Calculations on the deposition of NiSi₂(s) from Ni(CO)₄(g) and 2 SiH₄(g), releasing 4 CO(g) and 4 H₂(g) with optB88-vdW//rev-vdW-DF2 (remark: this method missed its lab check, putting depositions too far uphill) yield an electronic contribution to the reaction energy of 1.64 eV, a Gibbs reaction energy at 200 °C, all gases at 1 bar each of -1.55 eV, a Gibbs reaction energy at 300 °C, all gases at 1 bar each of -2.15 eV and a Gibbs reaction energy at 400 °C, all gases at 1 bar each of -2.76 eV.

Calculations on the reaction Ir(CH2CHCH2)3(g) + 6 HCHO(g) → Ir(s) + 9/2 C2H4(g) + 6 CO(g) + 9/2 H2(g) with r²SCAN+rVV10//rev-vdW-DF2 (remark: this method missed its lab check, putting depositions too far uphill) yield an electronic contribution to the reaction energy of 2.71 eV, a Gibbs reaction energy at 200 °C, all gases at 1 bar each of -3.67 eV, a Gibbs reaction energy at 300 °C, all gases at 1 bar each of -4.80 eV and a Gibbs reaction energy at 400 °C, all gases at 1 bar each of -5.92 eV.

With rev-vdW-DF2, we obtain for the reaction Ru(dmpd)2(g) + 9 H2(g) → Ru(s) + 4 C2H4(g) + 6 CH4(g) (dmpd: 2,4-dimethylpentadienyl) (remark: this method missed its lab check, putting depositions too far uphill) an electronic contribution to the reaction energy of -4.62 eV, a Gibbs reaction energy at 200 °C, all gases at 1 bar each of -4.70 eV, a Gibbs reaction energy at 300 °C, all gases at 1 bar each of -4.94 eV and a Gibbs reaction energy at 400 °C, all gases at 1 bar each of -5.14 eV.

With r²SCAN+rVV10//rev-vdW-DF2, we obtain for the net deposition reaction WO₂Cl₂ (g) + 12 SiHCl₃ (g) -> WSi₂ (s) + 8 SiCl₄ (g) + 2 SiCl₃OH (g) + 5 H₂ (g) (remark: this method missed its lab check, putting depositions too far uphill) an electronic contribution to the reaction energy of -3.91 eV, a Gibbs reaction energy at 200 °C, all gases at 1 bar each of -4.02 eV, a Gibbs reaction energy at 300 °C, all gases at 1 bar each of -4.04 eV and a Gibbs reaction energy at 400 °C, all gases at 1 bar each of -4.07 eV.

With rev-vdW-DF2, we obtain for the reaction 3 RhCl(PF3)2(g) + 11/6 Si3H8(g) → Rh3Si4(s) + 6 PF3(g) + 3/2 SiCl2(g) + 22/3 H2(g) (remark: this method missed its lab check, putting depositions too far uphill) an electronic contribution to the reaction energy of -6.58 eV, a Gibbs reaction energy at 200 °C, all gases at 1 bar each of -12.89 eV, a Gibbs reaction energy at 300 °C, all gases at 1 bar each of -14.05 eV and a Gibbs reaction energy at 400 °C, all gases at 1 bar each of -15.20 eV.

With RPBE//rev-vdW-DF2, we obtain for the reaction Ta((CH3)3CN)(N(CH3)2)3(g) + Si2H6(g) → TaSi2(s) + CH3C(CH2)CH3(g) + 2 CH3NCH2(g) + 2 HCN(g) + 13/2 H2(g) (remark: this method missed its lab check, putting depositions too far uphill) an electronic contribution to the reaction energy of 5.32 eV, a Gibbs reaction energy at 200 °C, all gases at 1 bar each of -1.93 eV, a Gibbs reaction energy at 300 °C, all gases at 1 bar each of -3.20 eV and a Gibbs reaction energy at 400 °C, all gases at 1 bar each of -4.47 eV.

With RPBE//rev-vdW-DF2, we obtain for the reaction MoCl4(g) + 2 H2O(g) → Mo(s) + O2(g) + 4 HCl(g) (remark: this method missed its lab check, putting depositions too far uphill) an electronic contribution to the reaction energy of 5.41 eV, a Gibbs reaction energy at 200 °C, all gases at 1 bar each of 3.97 eV, a Gibbs reaction energy at 300 °C, all gases at 1 bar each of 3.74 eV and a Gibbs reaction energy at 400 °C, all gases at 1 bar each of 3.51 eV.

Calculations on the reaction Rh(EtCp)(cod)(g) + 30 H2O(g) → Rh(s) + 15 CO2(g) + 81/2 H2(g) (cod: 1,5-cyclooctadiene) with optB88-vdW//rev-vdW-DF2 (remark: this method missed its lab check, putting depositions too far uphill) yield an electronic contribution to the reaction energy of 13.09 eV, a Gibbs reaction energy at 200 °C, all gases at 1 bar each of -6.88 eV, a Gibbs reaction energy at 300 °C, all gases at 1 bar each of -9.54 eV and a Gibbs reaction energy at 400 °C, all gases at 1 bar each of -12.31 eV.

Calculations on the reaction 3 Ir(CH2CHCH2)(CO)3(g) + 5/3 Si3H8(g) → Ir3Si5(s) + 3 CH3CHCH2(g) + 9 CO(g) + 31/6 H2(g) with rev-vdW-DF2 (remark: this method missed its lab check, putting depositions too far uphill) yield an electronic contribution to the reaction energy of -1.92 eV, a Gibbs reaction energy at 200 °C, all gases at 1 bar each of -9.81 eV, a Gibbs reaction energy at 300 °C, all gases at 1 bar each of -11.34 eV and a Gibbs reaction energy at 400 °C, all gases at 1 bar each of -12.85 eV.

Calculations on the reaction TiCpCl3(g) + 9/2 [AlH(CH3)2]2(g) → TiAl(s) + AlCp(g) + 6 Al(CH3)3(g) + AlCl3(g) + 9/2 H2(g) with optB88-vdW//rev-vdW-DF2 (remark: this method missed its lab check, putting depositions too far uphill) yield an electronic contribution to the reaction energy of 5.08 eV, a Gibbs reaction energy at 200 °C, all gases at 1 bar each of -0.09 eV, a Gibbs reaction energy at 300 °C, all gases at 1 bar each of -1.07 eV and a Gibbs reaction energy at 400 °C, all gases at 1 bar each of -2.04 eV.

Calculations on the deposition of MoSi₂(s) from Mo(CO)₆(g) and 2 SiH₂I₂(g), releasing 6 CO(g) and 4 HI(g) with r²SCAN+rVV10//rev-vdW-DF2 (remark: this method missed its lab check, putting depositions too far uphill) yield an electronic contribution to the reaction energy of 6.23 eV, a Gibbs reaction energy at 200 °C, all gases at 1 bar each of 1.28 eV, a Gibbs reaction energy at 300 °C, all gases at 1 bar each of 0.36 eV and a Gibbs reaction energy at 400 °C, all gases at 1 bar each of -0.56 eV.

Calculations on the reaction Ti(CH3CH(CH3)O)4(g) + 2 SiH3CH3(g) → TiSi2(s) + 4 CH3C(CH3)O(g) + 2/3 CH3CCH(g) + 20/3 H2(g) with r²SCAN+rVV10//rev-vdW-DF2 (remark: this method missed its lab check, putting depositions too far uphill) yield an electronic contribution to the reaction energy of 8.84 eV, a Gibbs reaction energy at 200 °C, all gases at 1 bar each of 2.27 eV, a Gibbs reaction energy at 300 °C, all gases at 1 bar each of 1.14 eV and a Gibbs reaction energy at 400 °C, all gases at 1 bar each of 0.00 eV.